DFT results

BeGeN2 [I-42d]; DFT-PBEsol; cell volume per atom 9.2 A^3/atom
CuO3V [Im-3]; DFT-PBEsol; cell volume per atom 9.3 A^3/atom
CuPt2NiAl4 [Pmmm]; MS-B86bl; cell volume per atom 13.4 A^3/atom
GaLaNi2 [P63/mmc]; DFT-PBEsol; cell volume per atom 17.7 A^3/atom